Calculated properties

With HSE, we obtain for ordered KCl₀.₂I₀.₈ (Immm, #71) a theoretical Eg of 4.84 eV. With r²SCAN, we obtain for AlCsTe₂ (C2, #5) (remark: doubtful) a theoretical Eg of 2.51 eV. Calculations on GaAlIn₂Te₄ (Cm, #8) with HSE yield a density of 5.362 g/cm3, an average nearest-neighbor distance of 2.768 Å, a unit cell dimension a of 6.901 Å, a unit-cell parameter b of 12.62 Å, a unit-cell parameter c of 6.862 Å and an angle between the a and c axes of the conventional cell of 119.9 degrees. Calculations on Ga₂CdZn₃P₂N₈ (P1, #1) with HSE yield a density of 5.841 g/cm3, an average nearest-neighbor distance of 1.788 Å, a unit cell dimension a of 5.160 Å, a unit-cell parameter b of 5.602 Å, a unit-cell parameter c of 6.117 Å and an average Ga-site bond length (4 nearest neighbors) of 1.960 Å. Calculations on MgZn5GeO8 (Immm) with GGA-PBEsol yield a volume per atom of 10.2 Å^3/atom. Calculations on InNiAu₂Cu (P3m1, #156) with r²SCAN yield a volume per atom of 17.3 Å^3/atom. With HSE, we obtain for PdAuCaGe₂ (I4̄m2, #119) a theoretical Eg of 0.00 eV. Calculations on Ga₂GeSe (I4̄2d, #122) with r2SCAN+D3(BJ) (remark: doubtful) yield a mean electronic dielectric constant ε∞ of 12.07 and a n∞ (orientational average) of 3.475. With WC, we obtain for MgZn3SeTe3 (R3m) (remark: doubtful: it includes the strain energy of another functional's geometry) an E_f of -0.58 eV atom⁻¹. Calculations on KHI₂ (I4/mcm, #140) with GGA-PBEsol yield a volume per atom of 33.6 Å^3/atom. Calculations on CuZrTi₄ (P4/mmm, #123) with GGA-PBEsol yield an E_f of -0.03 eV atom⁻¹. With AM05+U, we obtain for ScGd₃O (Pm3̄m, #221) (at 1.5 GPa) (remark: not the ground state) a volume per atom of 22.6 Å^3/atom. Calculations on ordered Ga₀.₅Al₀.₅N (R3m, #160) ((0001) plane strained biaxially by +2%, remaining dimensions unchanged) with HSE yield a theoretical Eg of 3.74 eV. Calculations on ordered CuIn₀.₂Al₀.₈ (P4/mmm, #123) with r2SCAN+SOC yield an E_f of -0.11 eV atom⁻¹. Calculations on ordered Ge₀.₅Si₀.₅O₂ (Cmmm, #65) (at 8 GPa) with HSE yield a theoretical Eg of 5.67 eV. Calculations on LuZr3 (P-6m2) with HSE yield an E_f of 0.03 eV atom⁻¹. With MACE-MPA-0 (machine-learned potential), we obtain for HfY₂C₃ (I4/mmm, #139) a bulk modulus K of 136 GPa. Calculations on C2Cl4S2 (P21/c) with HSE06+D3(BJ) yield a wavenumber of the lowest-lying optical phonon at the Brillouin zone centre (negative if imaginary) of 18.23 cm-1. Calculations on AlGa₃P₂Sb₂ (P3m1, #156) with GGA-PBEsol yield a bulk modulus K of 65 GPa. Calculations on Ta3W6NbCo2 (Immm) with PET-OMat-S (machine-learned potential) yield an E_f of 0.06 eV atom⁻¹. Calculations on Hf₂GeC (P4/mmm, #123) with GGA-PBEsol (remark: doubtful: the cell and its end members may not have kept one structure) yield an excess enthalpy over a mechanical mixture of Fm3̄m HfC and Fm3̄m HfGe of 471.8 meV per atom. With LDA, we obtain for Zr₃S₄Te₂ (P3m1, #156) a N(E) within ~0.2 eV of EF of 0.269 states/eV per atom. With HSE, we obtain for Si₅C (P3m1, #156) ((0001) biaxial strain, ε = -1.6%) a N(E) within ~0.2 eV of EF of 0.046 states/eV per atom, an elastic strain energy of 6.484 meV per atom and an average in-plane normal stress (+ tensile, − compressive) of -3.864 GPa. With HSE12, we obtain for Hf3TeSe8 (R-3m) a theoretical Eg of 1.75 eV.